tetragonal NaGaTe2 (I4/mcm, no. 140), on the lattice of NaInTe2
functional: PBE
remark: doubtful: the gap is so narrow that the bands may be inverted
electron band mass: 0.25 m₀